Computed values

Calculations on a Pca2_1 ZrO2 (100) slab in vacuum (6 cation layers) (polar axis: c, supercell: 1×2 (51 Å²), surfaces: bare, defects per supercell: 1 Mg_Zr + 1 V_O, dopant position: second cation layer) with PBEsol on r2SCAN+rVV10 geometries (remark: not checked against measurements) yield a Mg solution energy with rocksalt MgO as source and monoclinic ZrO2 as sink of 0.646 eV per Mg and a doping-induced change in the vacuum level difference (dopant-side surface minus opposite surface) of 0.16 eV.